DFT results

* amorphous Ga-Zn-O with Ga:Zn = 1:2, O atom (of a hydroxyl; neighbours Zn at 1.93 Å (which has 4 O), Zn at 2.01 Å (4 O); H at 0.970 Å; 0.97 Å from the defect) at interstitial H (charge +1; as a hydroxyl; nearest metals Zn at 2.5 Å, Zn at 2.7 Å, Zn at 2.8 Å, Ga at 2.8 Å and Ga at 3.1 Å): r2SCAN with a full core hole (remark: such values missed their lab check; a learned potential made the glass; includes a lasting rearrangement of the glass) shift in the O K-edge absorption threshold with respect to the same atom without the defect 1.38 eV, O K-edge XAS centroid shift vs. the same atom in the defect-free structure 0.86 eV
* amorphous oxide with a metal composition of In:Ga:Zn = 5:1:6, O atom (neighbours Zn at 2.00 Å (which has 4 O), In at 2.09 Å (4 O), Zn at 2.11 Å (4 O), In at 2.30 Å (6 O); 2.69 Å from the defect) at an O vacancy (charge +2; the missing O was bonded to 2 In and 2 Zn; nearest metals Zn at 2.1 Å, In at 2.2 Å, In at 2.3 Å, Zn at 2.4 Å and Zn at 3.2 Å): r2SCAN with a full core hole (remark: such values missed their lab check; a learned potential made the glass) shift in the O K-edge absorption threshold with respect to the same atom without the defect -0.20 eV, O K-edge XAS centroid shift vs. the same atom in the defect-free structure 0.13 eV
* amorphous Ga-Zn-O with Ga:Zn = 5:1, O atom (of a hydroxyl; neighbours Ga at 1.88 Å (which has 4 O), Ga at 1.91 Å (5 O); H at 0.997 Å; 1.0 Å from the defect) at interstitial H (charge +1; as a hydroxyl; nearest metals Ga at 2.5 Å, Ga at 2.6 Å, Ga at 2.6 Å, Ga at 2.7 Å and Ga at 3.3 Å): LAK with a full core hole on r2SCAN geometries (remark: such values missed their lab check; a learned potential made the glass; includes a lasting rearrangement of the glass) shift in the O K-edge absorption threshold with respect to the same atom without the defect 0.89 eV, O K-edge XAS centroid shift vs. the same atom in the defect-free structure 1.15 eV
* amorphous Ga-Zn-O with Ga:Zn = 1:1, O atom (of a hydroxyl; neighbours Zn at 2.05 Å (which has 4 O), Ga at 2.08 Å (5 O), Zn at 2.15 Å (4 O); H at 0.978 Å; 0.98 Å from the defect) at interstitial H (charge +1; as a hydroxyl; nearest metals Zn at 2.4 Å, Ga at 2.4 Å, Zn at 2.4 Å, Ga at 2.6 Å and Zn at 3.0 Å): LAK with a full core hole on r2SCAN geometries (remark: such values missed their lab check; a learned potential made the glass) shift in the O K-edge absorption threshold with respect to the same atom without the defect 1.74 eV, O K-edge XAS centroid shift vs. the same atom in the defect-free structure 0.52 eV
* amorphous oxide with a metal composition of In:Ga:Zn = 1:3:6, hydroxyl's O at interstitial H (charge +1): r2SCAN with half a core hole (remark: such values missed their lab check; a learned potential made the glass; some sites aren't minima in HSE06; some sites include a lasting rearrangement of the glass) O K-edge XAS onset shift vs. the same atom without the defect (mean of the 3 sites with 1 In and 1 Zn nearest neighbors) 2.05 eV, O K-edge XAS onset shift vs. the same atom without the defect (mean of the 6 sites with 1 In and 2 Zn nearest neighbors) 1.79 eV, average defect-induced shift in the absorption onset of the O K edge, same atom with and without the defect, for the 8 absorbing sites bonded to 3 Zn 2.09 eV, O K-edge XAS center-of-mass shift vs. the same atom with no defect (avg. of 31 sites) 1.39 eV, O K-edge XAS center-of-mass shift relative to the same atom with no defect (bottom of the range over 31 sites) 0.88 eV, maximum signed shift among 31 sites of the O K-edge NEXAFS centroid from that of the same atom in the defect-free cell 1.88 eV
* amorphous In-Ga-O with In:Ga = 1:5, O atom (neighbours Ga at 1.78 Å (which has 4 O), Ga at 1.86 Å (5 O); 2.41 Å from the defect) at an O vacancy (charge +2; the missing O was bonded to 3 Ga; nearest metals Ga at 1.9 Å, Ga at 2.2 Å, Ga at 2.8 Å, Ga at 3.0 Å and Ga at 3.3 Å): r2SCAN with half a core hole (remark: such values missed their lab check; a learned potential made the glass; includes a lasting rearrangement of the glass) shift in the O K-edge absorption threshold with respect to the same atom without the defect -1.06 eV, O K-edge XAS centroid shift vs. the same atom in the defect-free structure -0.54 eV
* amorphous In-Ga-Zn oxide (In:Ga:Zn = 1:1:4), O atom (neighbours Ga at 1.92 Å (which has 4 O), Zn at 1.96 Å (4 O), Zn at 2.03 Å (3 O), Zn at 2.15 Å (5 O); 2.89 Å from the defect) at an O vacancy (charge 0; the missing O was bonded to 1 Ga and 2 Zn; nearest metals Ga at 1.5 Å, Zn at 1.7 Å, Zn at 2.2 Å, Zn at 3.1 Å and Zn at 3.2 Å): r2SCAN with a full core hole (remark: such values missed their lab check; a learned potential made the glass) shift in the O K-edge absorption threshold with respect to the same atom without the defect -0.34 eV, O K-edge XAS centroid shift vs. the same atom in the defect-free structure 0.15 eV
* non-crystalline Ga$_{2}$O$_{3}$, O atom (neighbours Ga at 1.89 Å (which has 4 O), Ga at 1.91 Å (4 O), Ga at 2.01 Å (5 O); 1.68 Å from the defect) at an O vacancy (charge +2; the missing O was bonded to 3 Ga; nearest metals Ga at 1.6 Å, Ga at 2.0 Å, Ga at 2.1 Å, Ga at 3.6 Å and Ga at 3.6 Å): LAK with a full core hole on r2SCAN geometries (remark: such values missed their lab check; a learned potential made the glass; includes a lasting rearrangement of the glass) shift in the O K-edge absorption threshold with respect to the same atom without the defect 0.45 eV, O K-edge XAS centroid shift vs. the same atom in the defect-free structure -0.45 eV